Simulation summary

HSEsol run on ordered Sn₀.₅Si₀.₁₂₅Ge₀.₃₇₅ (#25), +2.25% shear strain between [001] and [100] finished: ΔE vs. the undeformed cell = 1.915 meV/atom, stress in shear = 0.993 GPa
MACE-MPA-0 (machine-learned potential) run on beta-W, +2.4% biaxial strain in the (110) plane, other dimensions held finished: ΔE vs. the undeformed cell = 32.55 meV/atom, direction-averaged in-plane stress σip (positive for tension) = 12.52 GPa
DFT (PBEsol) run on Ga2 S3 (#44), +1% biaxial strain in the (001) plane finished: ΔE vs. the undeformed cell = 0.810 meV/atom, direction-averaged in-plane stress σip (positive for tension) = 0.749 GPa
MACE-MPA-0 (machine-learned potential) run on ordered Si₀.₅Sn₀.₅ (#44), -3% uniaxial strain along [001] finished: ΔE vs. the undeformed cell = 3.336 meV/atom, stress along the uniaxial loading direction (positive for tension) = -1.188 GPa
DFT (PBEsol) run on Cl1 O3 Sc1 Sr2 (#129), -3% uniaxial strain along [110] finished: ΔE vs. the undeformed cell = 7.803 meV/atom, stress along the uniaxial loading direction (positive for tension) = -5.125 GPa
optB86b-vdW run on ordered Sc₀.₅Ga₀.₅N (#166), +2.4% uniaxial strain along [11-20] finished: ΔE vs. the undeformed cell = 4.697 meV/atom, stress along the uniaxial loading direction (positive for tension) = 5.863 GPa
MACE-MPA-0 (machine-learned potential) run on LaScNi2Sn2 (P-3m1), +1.5% shear strain between [11-20] and [0001] finished: ΔE vs. the undeformed cell = 0.586 meV/atom, stress in shear = 0.590 GPa
MS-PBEl run on Na3H2At (I4/mmm), +1% biaxial strain in the (001) plane finished: ΔE vs. the undeformed cell = 0.866 meV/atom, direction-averaged in-plane stress σip (positive for tension) = 0.644 GPa